Calculated properties

ZnGa2SnN4 (I-4), neutral Zn-on-Sn antisite, 40-atom cell, from the pure elements
functional: DFT-HSE06
remark: doubtful: it includes the strain energy of another functional's geometry
ΔEf: 3.88 eV

Cu₄GaP₁₀ (R3m), neutral P vacancy (V_{P}) (site 2 of 4), relative to the pure elements, supercell of 30 atoms
functional: r2SCAN+SOC
remark: doubtful: it includes the strain energy of another functional's geometry
ΔEf: 1.35 eV

Zr₅N₂ (P1̄), neutral interstitial O atom (Oᵢ), 28-atom simulation cell, N-rich chemical potentials
functional: MACE-MPA-0 (machine-learned potential)
ΔEf: -5.25 eV

ScZr₃N (Pm3̄m), neutral Zr vacancy (V_{Zr}), relative to the pure elements, supercell of 35 atoms
functional: DFT-PBEsol
ΔEf: 3.37 eV

Hf₂SnGeO₈ (Cmm2), neutral Ge antisite on the Sn site (Ge_{Sn}), relative to the pure elements, supercell of 48 atoms
functional: r2SCAN+SOC
remark: doubtful: it includes the strain energy of another functional's geometry
ΔEf: 0.61 eV

Sb3AsTe3 (C2/m), neutral Sb vacancy (site 2 of 3), 42-atom cell, from the pure elements
functional: PET-OMAD-S (machine-learned potential)
remark: doubtful: it includes the strain energy of another functional's geometry
ΔEf: 0.94 eV

CrGa3 (P42/mnm), neutral Ga vacancy (2-fold site), 32-atom cell, Ga-rich
functional: DFT-PBEsol
remark: doubtful
ΔEf: 2.35 eV

NbCo₄Cu (F4̄3m), neutral Co antisite on the Nb site (Co_{Nb}), relative to the pure elements, supercell of 24 atoms
functional: MS1
remark: doubtful: it includes the strain energy of another functional's geometry
ΔEf: 1.59 eV

Al₂B₂P₃Sb (R3m), neutral P vacancy (V_{P}) (site 3 of 3), relative to the pure elements, supercell of 32 atoms
functional: SCAN
remark: doubtful: it includes the strain energy of another functional's geometry
ΔEf: 2.74 eV

RuCo₂CuAl₄ (R3̄m), neutral Al vacancy (V_{Al}) (next to 4 Co, 3 Cu and 1 Ru), relative to the pure elements, supercell of 32 atoms
functional: SevenNet-l3i5 (machine-learned potential)
ΔEf: 2.68 eV

HfTiPt₂Se₈ (C2), neutral Hf antisite on the Pt site (Hf_{Pt}) (site 2 of 2), relative to the pure elements, supercell of 36 atoms
functional: r2SCAN+D3(BJ)-ATM+SOC
remark: doubtful: it includes the strain energy of another functional's geometry
ΔEf: -3.30 eV

SrAu₃Ge (C2/m), neutral Au antisite on the Ge site (Au_{Ge}), relative to the pure elements, supercell of 30 atoms
functional: vdW-DF3-opt2
remark: doubtful: it includes the strain energy of another functional's geometry
ΔEf: 0.46 eV

MgScZr₂ (Pmm2), neutral Mg antisite on the Zr site (Mg_{Zr}) (next to 4 Mg, 2 Sc and 6 Zr), relative to the pure elements, supercell of 32 atoms
functional: MACE-MPA-0 (machine-learned potential)
ΔEf: 0.06 eV

MgY3Ir2RhZn2 (Amm2), neutral Zn-on-Rh antisite, 36-atom cell, from the pure elements
functional: PET-MAD-S 1.6 (machine-learned potential)
ΔEf: 1.19 eV

Hg₃Zn₃S₄Se₂ (Cm), neutral native Zn interstitial (Znᵢ), relative to the pure elements, supercell of 36 atoms
functional: vdW-DF2
remark: doubtful: it includes the strain energy of another functional's geometry
ΔEf: 1.65 eV

Hf₂SnS₄Se₂ (P3m1), neutral S vacancy (V_{S}) (site 3 of 4), relative to the pure elements, supercell of 36 atoms
functional: HSE06+D3(BJ)
remark: doubtful: it includes the strain energy of another functional's geometry
ΔEf: 2.17 eV

In₂Ga₃Sb₅ (I4̄m2), neutral In vacancy (V_{In}), relative to the pure elements, supercell of 30 atoms
functional: PET-MAD-S 1.6+D3(BJ) (machine-learned potential)
ΔEf: 2.36 eV

LaPdGaN (P4/nmm), neutral Pd vacancy (V_{Pd}), relative to the pure elements, supercell of 32 atoms
functional: TM
remark: doubtful: it includes the strain energy of another functional's geometry
ΔEf: 2.20 eV

FePd6Zn5 (C2/m), neutral He interstitial, 24-atom cell, from the pure elements
functional: DFT-PBEsol
ΔEf: 3.89 eV

Pd₇InSb₂ (I4/mmm), neutral Sb vacancy (V_{Sb}), relative to the pure elements, supercell of 30 atoms
functional: PET-OMat-S (machine-learned potential)
ΔEf: 2.70 eV

BaPd8P2 (C2/m), neutral Pd vacancy (site 3 of 4), 33-atom cell, from the pure elements
functional: DFT-PBEsol
ΔEf: 1.51 eV

Hf2FePtSb2 (I-42d), neutral Fe-on-Sb antisite, 24-atom cell, from the pure elements
functional: DFT-PBEsol
remark: doubtful
ΔEf: 3.37 eV

Hf₃ZrC₂N₂ (C2/m), neutral Hf vacancy (V_{Hf}) (next to 3 C and 3 N), relative to the pure elements, supercell of 32 atoms
functional: DFT-r2SCAN
ΔEf: 4.91 eV

Sr2SnO4 (Pbam), neutral Sr interstitial, 28-atom cell, from the pure elements
functional: PET-OMat-S (machine-learned potential)
ΔEf: 3.06 eV

BeNi2Si (P4/mmm), neutral Si vacancy, 32-atom cell, from the pure elements
functional: DFT-HSE06
remark: doubtful: it includes the strain energy of another functional's geometry
ΔEf: 1.11 eV

Rh₃Ni₃Cu₂Al₈ (P4/mmm), neutral Cu antisite on the Rh site (Cu_{Rh}) (site 1 of 3), relative to the pure elements, supercell of 32 atoms
functional: DFT-PBEsol
ΔEf: 1.42 eV

Sn2SSeTe2 (C2/m), neutral Se-on-Sn antisite (next to 2 S, 2 Se and 2 Te), 36-atom cell, from the pure elements
functional: DFT-r2SCAN
ΔEf: 1.90 eV

W₃Ru₃Pt₂ (Pmmm), neutral Ru antisite on the W site (Ru_{W}) (next to 4 Pt, 4 Ru and 4 W), relative to the pure elements, supercell of 32 atoms
functional: r2SCAN+SOC
remark: doubtful: it includes the strain energy of another functional's geometry
ΔEf: -0.09 eV

GaAl₅As₃Sb₃ (Pm), neutral Sb vacancy (V_{Sb}) (site 2 of 3), relative to the pure elements, supercell of 24 atoms
functional: DFT-PBEsol
ΔEf: 2.91 eV

Ag14GaGe (Amm2), neutral Ga interstitial, 32-atom cell, from the pure elements
functional: DFT-PBEsol
ΔEf: 1.84 eV

Ta₂NbNi₃Al₆ (Cm), neutral Nb antisite on the Al site (Nb_{Al}) (site 1 of 6), relative to the pure elements, supercell of 36 atoms
functional: vdW-DF-cx
remark: doubtful: it includes the strain energy of another functional's geometry
ΔEf: 0.06 eV

Hf₃V₈Mo (Cm), neutral vanadium vacancy (Vac_{V}) (site 2 of 4), relative to the pure elements, supercell of 36 atoms
functional: DFT-PBEsol
remark: doubtful: it relaxed to a cell whose proportions differ from the given one's by over 8%
ΔEf: 2.39 eV